Calculated properties

Cs₂Pb₂Cl₅F (space group Amm2) was studied in r²SCAN+rVV10 shifted to the HSE06 gap, where its index of refraction for a-polarized light (589 nm) equals 2.05, its refractive index along the b axis at 589 nm equals 1.87 and its index of refraction along c at a wavelength of 589 nm equals 2.02.